[r²SCAN] Cu4KSb2 (space group R-3m, rhombohedral): electrons per atom (filled shells, K 3p) = 6.0, band centre from the Fermi level (filled shells, K 3p) = -15.26 eV, electrons per atom (filled shells, Cu 3d) = 9.8, band centre from the Fermi level (filled shells, Cu 3d) = -3.15 eV, electrons per atom (filled shells, Sb 5s) = 1.7, band centre from the Fermi level (filled shells, Sb 5s) = -9.70 eV
[r2SCAN+rVV10] C28H22CuF12N8OP2 (space group C2): electrons per atom (filled shells, Cu 3d) = 9.3, band centre from the valence band top (filled shells, Cu 3d) = -2.26 eV, electrons per atom (filled shells, C 2p) = 2.7, band centre from the valence band top (filled shells, C 2p) = -5.23 eV, electrons per atom (filled shells, P 3p) = 0.8, band centre from the valence band top (filled shells, P 3p) = -8.38 eV
[r²SCAN] MnNbAs (space group Pnma, orthorhombic): electrons per atom (filled shells, Nb 4d) = 4.5, band centre from the Fermi level (filled shells, Nb 4d) = -2.87 eV, electrons per atom (filled shells, Mn 3d) = 5.8, band centre from the Fermi level (filled shells, Mn 3d) = -2.50 eV, electrons per atom (filled shells, As 4s) = 1.5, band centre from the Fermi level (filled shells, As 4s) = -12.90 eV
[r²SCAN] Cu4Zr3Ge6 (space group I4/mmm, tetragonal): electrons per atom (filled shells, Ge 4p) = 3.0, band centre from the Fermi level (filled shells, Ge 4p) = -3.61 eV
[r2SCAN+rVV10] Bi6Au2Pt (space group P-31m, trigonal): electrons per atom (filled shells, Bi 6p) = 3.2, band centre from the Fermi level (filled shells, Bi 6p) = -3.01 eV
[r²SCAN] ZnAu5Cu4 (space group P4/mmm, tetragonal): electrons per atom (filled shells, Cu 3d) = 9.8, band centre from the Fermi level (filled shells, Cu 3d) = -2.54 eV, electrons per atom (filled shells, Au 5d) = 9.8, band centre from the Fermi level (filled shells, Au 5d) = -4.90 eV, electrons per atom (filled shells, Zn 3d) = 10, band centre from the Fermi level (filled shells, Zn 3d) = -7.90 eV
[r2SCAN+U] Cu3CoO6H6Cl2 (space group C2/m, monoclinic): electrons per atom (filled shells, Cu 3d) = 9.2, band centre from the valence band top (filled shells, Cu 3d) = -3.47 eV, electrons per atom (filled shells, Co 3d) = 7.2, band centre from the valence band top (filled shells, Co 3d) = -2.12 eV, electrons per atom (filled shells, O 2p) = 5.1, band centre from the valence band top (filled shells, O 2p) = -3.95 eV
[r²SCAN] Cu3LaCa (space group Cmcm, orthorhombic): electrons per atom (filled shells, La 5d) = 2.4, band centre from the Fermi level (filled shells, La 5d) = -2.28 eV, electrons per atom (filled shells, La 4f) = 0.2, band centre from the Fermi level (filled shells, La 4f) = -1.95 eV, electrons per atom (filled shells, Cu 3d) = 9.8, band centre from the Fermi level (filled shells, Cu 3d) = -3.16 eV
[r2SCAN+rVV10] TlCs2PCl6 (space group Fm-3m, cubic): electrons per atom (filled shells, Cs 5p) = 6.0, band centre from the valence band top (filled shells, Cs 5p) = -8.82 eV, electrons per atom (filled shells, Tl 6s) = 1.9, band centre from the valence band top (filled shells, Tl 6s) = -4.95 eV, electrons per atom (filled shells, Tl 6p) = 0.9, electrons per atom (filled shells, P 3p) = 2.3
[r²SCAN] ScAgO2 (space group P63/mmc, hexagonal): electrons per atom (filled shells, Ag 4d) = 9.7, band centre from the valence band top (filled shells, Ag 4d) = -2.81 eV, electrons per atom (filled shells, Sc 3d) = 1.2, band centre from the valence band top (filled shells, Sc 3d) = -3.23 eV, electrons per atom (filled shells, O 2p) = 5.0, band centre from the valence band top (filled shells, O 2p) = -2.88 eV
[r2SCAN+rVV10] C13H16N2O3Pd (space group P-1, triclinic): electrons per atom (filled shells, N 2p) = 3.6, band centre from the valence band top (filled shells, N 2p) = -5.58 eV, electrons per atom (filled shells, H 1s) = 0.6, band centre from the valence band top (filled shells, H 1s) = -5.78 eV, electrons per atom (filled shells, Pd 4d) = 8.7, band centre from the valence band top (filled shells, Pd 4d) = -1.66 eV
[r2SCAN+rVV10] Hg3TeSe2 (space group Cc, monoclinic): electrons per atom (filled shells, Hg 5d) = 10, band centre from the Fermi level (filled shells, Hg 5d) = -6.85 eV, electrons per atom (filled shells, Te 5s) = 1.9, band centre from the Fermi level (filled shells, Te 5s) = -11.25 eV, electrons per atom (filled shells, Te 5p) = 4.8, band centre from the Fermi level (filled shells, Te 5p) = -2.35 eV
[r²SCAN] Ga3InPd4Sr2 (space group P-4m2, tetragonal): electrons per atom (filled shells, Pd 4d) = 9.4, band centre from the Fermi level (filled shells, Pd 4d) = -3.28 eV, electrons per atom (filled shells, In 5s) = 1.2, band centre from the Fermi level (filled shells, In 5s) = -5.63 eV, electrons per atom (filled shells, In 5p) = 2.1, band centre from the Fermi level (filled shells, In 5p) = -2.85 eV
[r²SCAN] Ag2LaGeSi (space group I4mm, tetragonal): electrons per atom (filled shells, La 5d) = 2.2, band centre from the Fermi level (filled shells, La 5d) = -2.61 eV, electrons per atom (filled shells, La 4f) = 0.2, band centre from the Fermi level (filled shells, La 4f) = -1.81 eV, electrons per atom (filled shells, Ag 4d) = 9.7, band centre from the Fermi level (filled shells, Ag 4d) = -5.40 eV
[r2SCAN+rVV10] C14H19NO3 (space group P21, monoclinic): electrons per atom (filled shells, N 2p) = 3.3, band centre from the valence band top (filled shells, N 2p) = -4.56 eV
[r²SCAN] AuAgMg6 (space group P-6m2, hexagonal): electrons per atom (filled shells, Ag 4d) = 9.9, band centre from the Fermi level (filled shells, Ag 4d) = -5.34 eV, electrons per atom (filled shells, Au 5d) = 9.8, band centre from the Fermi level (filled shells, Au 5d) = -5.03 eV
[r²SCAN] LuTeO3F (space group P21/m, monoclinic): electrons per atom (filled shells, Lu 5d) = 1.1, band centre from the valence band top (filled shells, Lu 5d) = -3.47 eV, electrons per atom (filled shells, Lu 4f) = 14, band centre from the valence band top (filled shells, Lu 4f) = -1.81 eV, electrons per atom (filled shells, Te 5s) = 1.3, band centre from the valence band top (filled shells, Te 5s) = -7.91 eV
[r2SCAN+rVV10] KCsPH (space group P3m1, trigonal): electrons per atom (filled shells, H 1s) = 1.0, band centre from the valence band top (filled shells, H 1s) = -6.48 eV
[r²SCAN] Au4Sb (space group I4/m): electrons per atom (filled shells, Au 5d) = 9.7, band centre from the Fermi level (filled shells, Au 5d) = -4.50 eV, electrons per atom (filled shells, Sb 5s) = 1.9, band centre from the Fermi level (filled shells, Sb 5s) = -9.31 eV, electrons per atom (filled shells, Sb 5p) = 3.4, band centre from the Fermi level (filled shells, Sb 5p) = -4.40 eV
[r2SCAN+rVV10] InCd2RbBr6 (space group C2/c, monoclinic): electrons per atom (filled shells, Rb 4p) = 6.0, band centre from the valence band top (filled shells, Rb 4p) = -10.30 eV, electrons per atom (filled shells, Cd 4d) = 10, band centre from the valence band top (filled shells, Cd 4d) = -8.28 eV, electrons per atom (filled shells, In 5s) = 1.9, band centre from the valence band top (filled shells, In 5s) = -2.34 eV
[r2SCAN+U+rVV10] MnAgK2Cl5 (space group Cmc21, orthorhombic): electrons per atom (filled shells, Cl 3p) = 5.7, band centre from the valence band top (filled shells, Cl 3p) = -2.11 eV
[r²SCAN] Ca2PdGa (space group P21/m): electrons per atom (filled shells, Pd 4d) = 9.5, band centre from the Fermi level (filled shells, Pd 4d) = -3.16 eV, electrons per atom (filled shells, Ga 4s) = 1.6, band centre from the Fermi level (filled shells, Ga 4s) = -6.19 eV, electrons per atom (filled shells, Ga 4p) = 3.0, band centre from the Fermi level (filled shells, Ga 4p) = -1.79 eV
[r2SCAN+rVV10] Li2Ba4Cd3P6 (space group Cmcm): electrons per atom (filled shells, Ba 5p) = 6.0, band centre from the valence band top (filled shells, Ba 5p) = -13.23 eV, electrons per atom (filled shells, Cd 4d) = 10, band centre from the valence band top (filled shells, Cd 4d) = -8.84 eV, electrons per atom (filled shells, P 3p) = 4.7, band centre from the valence band top (filled shells, P 3p) = -2.11 eV
[r²SCAN] TiHfBa2O6 (space group P4mm, tetragonal): electrons per atom (filled shells, Ba 5p) = 5.9, band centre from the valence band top (filled shells, Ba 5p) = -10.48 eV, electrons per atom (filled shells, Hf 5d) = 1.8, band centre from the valence band top (filled shells, Hf 5d) = -2.99 eV, electrons per atom (filled shells, Ti 3d) = 2.0, band centre from the valence band top (filled shells, Ti 3d) = -2.88 eV
[r²SCAN] Pt2La5O12 (space group C2/m, monoclinic): electrons per atom (filled shells, O 2p) = 4.8, band centre from the Fermi level (filled shells, O 2p) = -2.50 eV
[r²SCAN] ordered Zr0.75Ti0.25 (space group Cmcm, orthorhombic): electrons per atom (filled shells, Zr 4d) = 3.1, band centre from the Fermi level (filled shells, Zr 4d) = -1.59 eV, electrons per atom (filled shells, Ti 3d) = 2.8, band centre from the Fermi level (filled shells, Ti 3d) = -1.23 eV
[r²SCAN] Sr4GdBiO8 (space group P2/m): electrons per atom (filled shells, Gd 5d) = 1.3, band centre from the valence band top (filled shells, Gd 5d) = -1.70 eV, electrons per atom (filled shells, Gd 4f) = 7.1, band centre from the valence band top (filled shells, Gd 4f) = -1.68 eV, electrons per atom (filled shells, Bi 6s) = 1.1, band centre from the valence band top (filled shells, Bi 6s) = -9.62 eV
[r2SCAN+rVV10] Bi2Ag3Cs3 (space group R-3m, rhombohedral): electrons per atom (filled shells, Cs 5p) = 6.0, band centre from the valence band top (filled shells, Cs 5p) = -9.30 eV, electrons per atom (filled shells, Ag 4d) = 9.9, band centre from the valence band top (filled shells, Ag 4d) = -3.84 eV, electrons per atom (filled shells, Bi 6s) = 1.8, band centre from the valence band top (filled shells, Bi 6s) = -10.01 eV
[r²SCAN] Ba(ClO4)2·3H2O (space group P63/m, hexagonal): electrons per atom (filled shells, Ba 5p) = 6.0, band centre from the valence band top (filled shells, Ba 5p) = -9.81 eV, electrons per atom (filled shells, H 1s) = 0.3, band centre from the valence band top (filled shells, H 1s) = -6.27 eV, electrons per atom (filled shells, Cl 3p) = 1.4, band centre from the valence band top (filled shells, Cl 3p) = -7.12 eV
[r2SCAN+rVV10] Na3Sc3SnSe8 (space group R-3m): electrons per atom (filled shells, Sc 3d) = 1.6, electrons per atom (filled shells, Sn 5s) = 1.2, band centre from the valence band top (filled shells, Sn 5s) = -7.45 eV, electrons per atom (filled shells, Sn 5p) = 2.1, electrons per atom (filled shells, Se 4p) = 4.8, band centre from the valence band top (filled shells, Se 4p) = -2.00 eV
[r²SCAN] Mo4W3V (space group Pmmm, orthorhombic): electrons per atom (filled shells, V 3d) = 3.8, band centre from the Fermi level (filled shells, V 3d) = -1.87 eV, electrons per atom (filled shells, W 5d) = 4.8, band centre from the Fermi level (filled shells, W 5d) = -3.01 eV, electrons per atom (filled shells, Mo 4d) = 5.3, band centre from the Fermi level (filled shells, Mo 4d) = -2.82 eV
[r²SCAN] In3Pt12Mo (space group P4/mmm, tetragonal): electrons per atom (filled shells, In 5p) = 2.1, band centre from the Fermi level (filled shells, In 5p) = -4.79 eV